Ta2AlC MAX phase (P63/mmc), (10-10) surface, 8.0 Å film; r²SCAN+SOC; work function: 4.3 eV